Computed values

r2SCAN+rVV10 gives the etch step (*O)2GeF2 + HF(g) + H2O(g) → (*O)GeF3 + *OH + H2O(g) (HF breaking the Ge-O back bond, with H2O as the proton's relay; once the site has reacted with 1 HF; Ge in place of the reacting Si atom) on (101) surface of α-cristobalite SiO$_2$ with a single-silanol density of 4.9 nm⁻² (1.63 nm² slab model) a zero-point contribution to the pre-reaction co-adsorption energy of the two molecules of 0.18 eV and a ΔE$_{ZPE}$ (separated reactants → separated products) of 0.09 eV.